C10H18FN7STe [P-1] was studied in r²SCAN+rVV10, where its Vzz at the F nucleus equals 8.77 ×10²¹ V/m² and its electric field gradient asymmetry η at the fluorine nucleus equals 0.25.

Within r²SCAN, HoPdAl [Pnma] is found to have a Vzz at the Pd nucleus of 14.5 ×10²¹ V/m², an electric field gradient asymmetry η at the palladium nucleus of 0.37, a magnitude of e²qQ/h at the Pd site of 231 MHz, a maximum palladium nuclear quadrupole resonance (NQR) frequency of 67.7 MHz, a Vzz at the Al nucleus of -1.20 ×10²¹ V/m² and an electric field gradient asymmetry η at the aluminum nucleus of 0.70.

Within r²SCAN, Ta6CoRu5 [C2/m] is found to have a Vzz at the Co nucleus of 5.42 ×10²¹ V/m², an electric field gradient asymmetry η at the cobalt nucleus of 0.13, a magnitude of e²qQ/h at the Co site of 55.0 MHz and a maximum cobalt nuclear quadrupole resonance (NQR) frequency of 11.8 MHz.

Ni7Rh2Cu2 [P-1] was studied in r²SCAN, where its Vzz at the Rh nucleus equals -0.77 ×10²¹ V/m², its electric field gradient asymmetry η at the rhodium nucleus equals 0.55, its Vzz at the Cu nucleus equals -0.50 ×10²¹ V/m², its electric field gradient asymmetry η at the copper nucleus equals 0.52, its magnitude of e²qQ/h at the Cu site equals 2.65 MHz and its maximum copper nuclear quadrupole resonance (NQR) frequency equals 1.38 MHz.